Simulation summary

r²SCAN run on Cu substituting for Ru at the Σ3 (111)[1-10] symmetric tilt grain boundary in CsCl-type RuAl, substituting for Ru 2.6 Å from the boundary plane, one solute atom per 0.62 nm² (remark: not checked against measurements) finished: segregation energy from a substitutional site in bulk RuAl (negative if bound) = 0.20 eV
r²SCAN run on P on the Ru site at the coincidence interface between RuAl(110) and Ti-terminated TiN(111), substituting for Ru 1.5 Å from the interface plane, one solute atom per 1.64 nm², matched at 13:21 surface cells, rotated by 11.3°, TiN strained by 1.7% and -1.2% (remark: not checked against measurements; an idealized interface, with no sites tried inside the TiN; the solute has traded sites with a host atom; the solute relaxes over 1 Å off that site) finished: segregation energy from a substitutional site in bulk RuAl (negative if bound) = -0.89 eV
r²SCAN run on Co substituting for Ru at the metastable form of the coincidence interface of RuAl(110) with O-terminated α-quartz SiO2(0001), substituting on the most compressed Ru site, one solute atom per 1.26 nm², matched at 10:6 surface cells, rotated by 0°, SiO2 strained by 1.1% and -1% (remark: not checked against measurements; an idealized interface, with no sites tried inside the SiO2; the partner has distorted; the clean interface may be only metastable; the host has moments that may be an artifact; the interface was relaxed in a higher electronic state) finished: segregation energy from a substitutional site in bulk RuAl (negative if bound) = 0.11 eV
r²SCAN run on Al-for-Ru substitution at the CSL interface of RuAl(110) and 3C-SiC(111) (Si-terminated), substituting on the most compressed Ru site, one antisite atom per 1.64 nm², matched at 13:20 surface cells, rotated by 16.1°, SiC strained by 0.8% and -1.3% (remark: not checked against measurements; an idealized interface, with no sites tried inside the SiC; the host has moments that may be an artifact) finished: segregation energy from a substitutional site in bulk RuAl (negative if bound) = 0.22 eV